harmonic transition-state theory on rev-vdW-DF2 gives the reaction Rh(acac)(CO)2* + O* → Rh(CH3C(O)CHC(CH2)O)(CO)2* + OH* on Rh(111) (acac: acetylacetonate) (remark: this method missed its lab check on barriers; the barrier may be too low, as DFT didn't follow the whole path) a log10 k<sub>fwd</sub> (s⁻¹ per site, unit coverages) at 200 °C of 4.0, a log10 k<sub>fwd</sub> (s⁻¹ per site, unit coverages) at 300 °C of 5.5, a log10 k<sub>fwd</sub> (s⁻¹ per site, unit coverages) at 400 °C of 6.6 and a log10 of the backward rate constant in site⁻¹ s⁻¹ at 300 °C and unit coverages of 4.0. harmonic transition-state theory on RPBE//rev-vdW-DF2 predicts that the reaction Ru(cymene)(chd)* + O* → Ru(cymene)* + cyclo[CH(O)CH2CH2CHCHCH]* on Ru(10-15) (chd: 1,3-cyclohexadiene, cymene: p-cymene) (remark: the barrier may be far too high, as the path may not begin at the reactant's lowest pose) has a log10 k<sub>fwd</sub> (s⁻¹ per site, unit coverages) at 200 °C of -16.9, a log10 k<sub>fwd</sub> (s⁻¹ per site, unit coverages) at 300 °C of -11.6, a log10 k<sub>fwd</sub> (s⁻¹ per site, unit coverages) at 400 °C of -7.9 and a log10 of the backward rate constant in site⁻¹ s⁻¹ at 300 °C and unit coverages of -5.1. harmonic transition-state theory on r2SCAN+rVV10//rev-vdW-DF2 predicts that the reaction cyclo[CH(Si)CHCHCHCH]* → (Cp)* + Si* on Si-terminated NbSi2(10-12) (remark: the same calculation in rev-vdW-DF2 missed its lab check on barriers; the barrier may be too low, as DFT didn't follow the whole path) has a log10 k<sub>f</sub>(200 °C) in s⁻¹ of 2.1, a log10 k<sub>f</sub>(300 °C) in s⁻¹ of 4.2, a log10 k<sub>f</sub>(400 °C) in s⁻¹ of 5.7 and a log10 of the backward rate constant in site⁻¹ s⁻¹ at 300 °C and unit coverages of 4.7. harmonic transition-state theory on rev-vdW-DF2 predicts that the reaction Pt(MeCp)(CH3)3* → Pt(MeCp)(CH2)(CH3)2* + H* on Pt(111) (remark: this method missed its lab check on barriers) has a log10 k<sub>f</sub>(200 °C) in s⁻¹ of 4.0, a log10 k<sub>f</sub>(300 °C) in s⁻¹ of 5.6, a log10 k<sub>f</sub>(400 °C) in s⁻¹ of 6.7, a log10 of the backward rate constant in site⁻¹ s⁻¹ at 300 °C and unit coverages of -6.9 and a log10 of the reactive sticking probability at 300 °C of -0.6. harmonic transition-state theory on rev-vdW-DF2 gives the reaction Al(CH3)2ClI* → Al(CH3)2I* + Cl* on Al-terminated Al3Ti(110) (remark: this method missed its lab check on barriers; a lower path, on which other bonds change too, may exist) a log10 k<sub>f</sub>(200 °C) in s⁻¹ of 5.3, a log10 k<sub>f</sub>(300 °C) in s⁻¹ of 6.7 and a log10 k<sub>f</sub>(400 °C) in s⁻¹ of 7.6. harmonic transition-state theory on RPBE//rev-vdW-DF2 gives the reaction SiH2* → SiH* + H* on Si-terminated C49-TiSi2(021) (axes a < c < b) a log10 k<sub>f</sub>(200 °C) in s⁻¹ of 12.0, a log10 k<sub>f</sub>(300 °C) in s⁻¹ of 12.3, a log10 k<sub>f</sub>(400 °C) in s⁻¹ of 12.5 and a log10 of the backward rate constant in site⁻¹ s⁻¹ at 300 °C and unit coverages of 7.3. harmonic transition-state theory on r2SCAN+rVV10//rev-vdW-DF2 gives Cl atom transfer from adsorbed AlClF<sub>2</sub> to the Al-terminated Al<sub>3</sub>Ta(110) surface, leaving AlF<sub>2</sub>* (remark: the same calculation in rev-vdW-DF2 missed its lab check on barriers) a log10 k<sub>f</sub>(200 °C) in s⁻¹ of 3.6, a log10 k<sub>f</sub>(300 °C) in s⁻¹ of 5.2, a log10 k<sub>f</sub>(400 °C) in s⁻¹ of 6.4, a log10 of the backward rate constant in site⁻¹ s⁻¹ at 300 °C and unit coverages of 11.8 and a log10 of the reactive sticking probability at 300 °C of 0.0. harmonic transition-state theory on optB88-vdW//rev-vdW-DF2 predicts that H loss from CH<sub>3</sub>CH<sub>2</sub>CH<sub>2</sub>* to give CH<sub>3</sub>CH<sub>2</sub>CH* and H* on the Si-terminated (210) facet of TiSi (axis convention b < c < a) (remark: the same calculation in rev-vdW-DF2 missed its lab check on barriers; the barrier may be too low, as DFT didn't follow the whole path) has a log10 k<sub>f</sub>(200 °C) in s⁻¹ of 6.6, a log10 k<sub>f</sub>(300 °C) in s⁻¹ of 7.7, a log10 k<sub>f</sub>(400 °C) in s⁻¹ of 8.5 and a log10 of the backward rate constant in site⁻¹ s⁻¹ at 300 °C and unit coverages of 4.9. harmonic transition-state theory on r2SCAN+rVV10//rev-vdW-DF2 predicts that the reaction Mo(N(CH3)2)* → Mo(CH3NCH2)* + H* on Si-terminated tetragonal MoSi2(112) (remark: the same calculation in rev-vdW-DF2 missed its lab check on barriers; the barrier may be too low, as DFT didn't follow the whole path) has a log10 k<sub>f</sub>(200 °C) in s⁻¹ of 8.6, a log10 k<sub>f</sub>(300 °C) in s⁻¹ of 9.3, a log10 k<sub>f</sub>(400 °C) in s⁻¹ of 9.8 and a log10 of the backward rate constant in site⁻¹ s⁻¹ at 300 °C and unit coverages of 6.5. harmonic transition-state theory on r2SCAN+rVV10//rev-vdW-DF2 predicts that the dissociation of Al(CH<sub>3</sub>CH(CH<sub>2</sub>)CH<sub>3</sub>)Br<sub>2</sub>* into AlBr<sub>2</sub>* and CH<sub>3</sub>CH(CH<sub>2</sub>)CH<sub>3</sub>* on Al-terminated γ-TiAl(110) (remark: the same calculation in rev-vdW-DF2 missed its lab check on barriers; the saddle has no imaginary mode on a rigid slab; the slab's lower magnetic state isn't used) has a log10 k<sub>f</sub>(200 °C) in s⁻¹ of 8.8, a log10 k<sub>f</sub>(300 °C) in s⁻¹ of 9.4, a log10 k<sub>f</sub>(400 °C) in s⁻¹ of 9.8, a log10 of the backward rate constant in site⁻¹ s⁻¹ at 300 °C and unit coverages of 11.6 and a log10 of the reactive sticking probability at 300 °C of 0.0. harmonic transition-state theory on r2SCAN+rVV10//rev-vdW-DF2 predicts that the reaction IrF2* → IrF* + F* on Ir(211) (remark: the same calculation in rev-vdW-DF2 missed its lab check on barriers; no saddle was found on the path) has a log10 k<sub>f</sub>(200 °C) in s⁻¹ of 11.4, a log10 k<sub>f</sub>(300 °C) in s⁻¹ of 11.8, a log10 k<sub>f</sub>(400 °C) in s⁻¹ of 12.1 and a log10 of the backward rate constant in site⁻¹ s⁻¹ at 300 °C and unit coverages of 4.8. harmonic transition-state theory on RPBE//rev-vdW-DF2 gives the bond-breaking step that turns adsorbed IrF<sub>4</sub> into adsorbed IrF<sub>3</sub> plus fluorine adatom on Al/Ir-terminated IrAl(110) (remark: the saddle has no imaginary mode on a rigid slab; further bonds break past the saddle) a log10 k<sub>f</sub>(200 °C) in s⁻¹ of 7.9, a log10 k<sub>f</sub>(300 °C) in s⁻¹ of 9.0, a log10 k<sub>f</sub>(400 °C) in s⁻¹ of 9.8 and a log10 of the backward rate constant in site⁻¹ s⁻¹ at 300 °C and unit coverages of 3.2. harmonic transition-state theory on RPBE//rev-vdW-DF2 predicts that H atom transfer from adsorbed CH<sub>3</sub>CHCH to the Si-terminated Mo<sub>3</sub>Si(110) surface, leaving CH<sub>3</sub>CCH* has a log10 k<sub>f</sub>(200 °C) in s⁻¹ of 5.2, a log10 k<sub>f</sub>(300 °C) in s⁻¹ of 6.6, a log10 k<sub>f</sub>(400 °C) in s⁻¹ of 7.5 and a log10 of the backward rate constant in site⁻¹ s⁻¹ at 300 °C and unit coverages of 9.6. harmonic transition-state theory on rev-vdW-DF2 predicts that dissociation of adsorbed NCCN into 2 adsorbed CN on Mo(321) (remark: this method missed its lab check on barriers) has a log10 k<sub>f</sub>(200 °C) in s⁻¹ of 13.0, a log10 k<sub>f</sub>(300 °C) in s⁻¹ of 13.1, a log10 k<sub>f</sub>(400 °C) in s⁻¹ of 13.1 and a log10 of the backward rate constant in site⁻¹ s⁻¹ at 300 °C and unit coverages of 0.3. harmonic transition-state theory on optB88-vdW//rev-vdW-DF2 predicts that CHCO* dissociation to CHC* + O* at the (110) surface of tungsten (remark: the same calculation in rev-vdW-DF2 missed its lab check on barriers) has a log10 k<sub>f</sub>(200 °C) in s⁻¹ of 5.2, a log10 k<sub>f</sub>(300 °C) in s⁻¹ of 6.6, a log10 k<sub>f</sub>(400 °C) in s⁻¹ of 7.5 and a log10 of the backward rate constant in site⁻¹ s⁻¹ at 300 °C and unit coverages of -11.4. harmonic transition-state theory on r2SCAN+rVV10//rev-vdW-DF2 predicts that Cl atom transfer from adsorbed CH<sub>3</sub>Cl to the Si-terminated TaSi<sub>2</sub>(10-12) surface, leaving CH<sub>3</sub>* (remark: the same calculation in rev-vdW-DF2 missed its lab check on barriers; a structure isn't fully relaxed) has a log10 k<sub>f</sub>(200 °C) in s⁻¹ of 7.4, a log10 k<sub>f</sub>(300 °C) in s⁻¹ of 8.5, a log10 k<sub>f</sub>(400 °C) in s⁻¹ of 9.3, a log10 of the backward rate constant in site⁻¹ s⁻¹ at 300 °C and unit coverages of -9.1 and a log10 of the reactive sticking probability at 300 °C of -3.8.